DFT results

When SiH2I2 adsorbed on a full inhibitor layer of (dimethylamino)trimethylsilane (bound by SiMe3(NMe2) → SiC5H14N* + ½ H2; 2.0 per nm²) on clean (110) surface of tungsten (in-plane cell area 1.48 nm²) is calculated with rev-vdW-DF2//r²SCAN+rVV10 (remark: not checked against measurements), the molecular adsorption energy (negative if bound) is -0.39 eV.

When (cyclopentadienyl)trimethoxohafnium adsorbed on a full inhibitor layer of (dimethylamino)trimethylsilane (bound by SiMe3(NMe2) + H* → SiC3H9* + C2H7N; 2.8 per nm²) on a-SiO2 with an OH site density of 4.1 sites/nm² (in-plane cell area 1.45 nm²) is calculated with HSE06-D3(BJ)//r²SCAN+rVV10 (remark: not checked against measurements; one patch of a glass that a learned potential made; the slab has a lower form), the molecular adsorption energy (negative if bound) is -0.77 eV.

We ran RPBE//r²SCAN+rVV10 on tetrakis(dimethylamido)titanium adsorbed on clean (111) surface of copper (in-plane cell area 0.88 nm²) (remark: not checked against measurements; crowded by its periodic images) and found that its molecular adsorption energy (negative if bound) is 1.78 eV.

We ran r²SCAN+rVV10 on MoCl5 adsorbed on a full inhibitor layer of pyridine (bound by pyridine → C5H4N* + H*; 3.8 per nm²) on bare C54-TiSi2(001) (1.57 nm² cell) (remark: not checked against measurements; the slab has a lower form) and found that its molecular adsorption energy (negative if bound) is -2.89 eV.

We ran rev-vdW-DF2//r²SCAN+rVV10 on bis(tert-butylimido)bis(dimethylamido)molybdenum adsorbed on a full inhibitor layer of acetylacetone (enol) (bound by Hacac + OH* → C5H7O2* + H2O; 3.6 per nm²), less one molecule per cell, on amorphous Al2O3 with 7.2 OH per nm² (1.11 nm² cell) (remark: not checked against measurements; crowded by its periodic images; one patch of a glass that a learned potential made; the slab has a lower form) and found that its molecular adsorption energy (negative if bound) is -0.92 eV.

When (2,4-dimethylpentadienyl)(ethylcyclopentadienyl)ruthenium adsorbed on a full inhibitor layer of acetic acid (bound by AcOH + NH2* → C2H3O2* + NH3; 4.3 per nm²), less one molecule per cell, on non-crystalline Si3N4 with 4.3 surface NH2 and 4.3 surface NH per square nanometer (in-plane cell area 1.16 nm²) is calculated with HSE06-D3(BJ)//r²SCAN+rVV10 (remark: not checked against measurements; one patch of a glass that a learned potential made; the slab has a lower form), the molecular adsorption energy (negative if bound) is -1.07 eV.

We ran rev-vdW-DF2//r²SCAN+rVV10 on TiI4 adsorbed on Si(100)-(2×1), with one H on each dimer atom (1.18 nm² cell) (remark: not checked against measurements) and found that its molecular adsorption energy (negative if bound) is -0.46 eV.

We ran ωB97M-V//r²SCAN+rVV10 on tricarbonyl(trimethylenemethane)ruthenium adsorbed on a full inhibitor layer of pyridine (bound by pyridine + H* → C5H6N*; 1.4 per nm²) on a-TiO2 with an OH site density of 4.1 sites/nm² (in-plane cell area 1.46 nm²) (remark: not checked against measurements; one patch of a glass that a learned potential made; the reference layer relaxed to a lower form) and found that its molecular adsorption energy (negative if bound) is -0.79 eV.

We ran optB88-vdW//r²SCAN+rVV10 on (1,3-cyclohexadiene)(p-cymene)ruthenium adsorbed on Cu2O(100) with 5.6 bridging OH per nm² (a model of copper's native oxide) (1.43 nm² cell) (remark: not checked against measurements; crowded by its periodic images) and found that its molecular adsorption energy (negative if bound) is -1.34 eV.

We ran rev-vdW-DF2//r²SCAN+rVV10 on MoOF4 adsorbed on a full inhibitor layer of butanethiol (bound by BuSH → C4H9S* + ½ H2; 5.6 per nm²) on bare TiN(100) (1.78 nm² cell) (remark: not checked against measurements; its electronic state is in doubt; the adsorbed precursor is ionized, so this holds only at about one per cell; the reference layer relaxed to a lower form) and found that its molecular adsorption energy (negative if bound) is -0.58 eV.

When acetic acid adsorbed on model ruthenium native oxide, disordered RuO2 on Ru(0001), OH density 3.8 per nm² (in-plane cell area 1.57 nm²) is calculated with RPBE//r²SCAN+rVV10 (remark: not checked against measurements; its electronic state is in doubt; one patch of a glass that a learned potential made), the molecular adsorption energy (negative if bound) is -0.21 eV.

When trichloro(cyclopentadienyl)hafnium adsorbed on a full inhibitor layer of bis(dimethylamino)dimethylsilane (bound by SiMe2(NMe2)2 + H* → SiC4H12N* + C2H7N; 1.7 per nm²), less one molecule per cell, on a-HfO2 with an OH site density of 6.7 sites/nm² (in-plane cell area 1.19 nm²) is calculated with optB88-vdW//r²SCAN+rVV10 (remark: not checked against measurements; includes a rearrangement of the surface; one patch of a glass that a learned potential made), the molecular adsorption energy (negative if bound) is -1.31 eV.

We ran r²SCAN+rVV10 on MoCl5 adsorbed on W native oxide, modeled as a-WO3 with 4.1 OH/nm² (in-plane cell area 1.46 nm²) (remark: not checked against measurements; one patch of a glass that a learned potential made) and found that its molecular adsorption energy (negative if bound) is -1.43 eV.

We ran rev-vdW-DF2//r²SCAN+rVV10 on bis(ethylcyclopentadienyl)ruthenium adsorbed on a full inhibitor layer of methanesulfonic acid (bound by MeSO3H → CH3SO3* + ½ H2; 5.7 per nm²), less one molecule per cell, on clean (0001) surface of ruthenium (in-plane cell area 1.57 nm²) (remark: not checked against measurements) and found that its molecular adsorption energy (negative if bound) is -0.71 eV.

We ran rev-vdW-DF2//r²SCAN+rVV10 on HfCl4 adsorbed on a full inhibitor layer of bis(dimethylamino)dimethylsilane (bound by SiMe2(NMe2)2 + H* → SiC4H12N* + C2H7N; 3.1 per nm²) on a-Ta2O5 with an OH site density of 4.7 sites/nm² (in-plane cell area 1.27 nm²) (remark: not checked against measurements; one patch of a glass that a learned potential made; the slab has a lower form) and found that its molecular adsorption energy (negative if bound) is -0.39 eV.

When MoO2Cl2 adsorbed on a full inhibitor layer of trimethylamine (bound by NMe3 → C3H8N* + ½ H2; 3.3 per nm²), less one molecule per cell, on clean (110) surface of molybdenum (in-plane cell area 1.54 nm²) is calculated with r²SCAN+rVV10 (remark: not checked against measurements; a better pose may have been missed; its electronic state is in doubt), the molecular adsorption energy (negative if bound) is -4.56 eV.